Computed values

orthorhombic Be1 Si1 Ti1 (Imma) by r2SCAN meta-GGA -> shear modulus 146 GPa, Young's modulus 335 GPa
monoclinic Be2 Ge1 O4 (P2_1/c), (100) slab by r2SCAN meta-GGA -> ionization potential 8.05 eV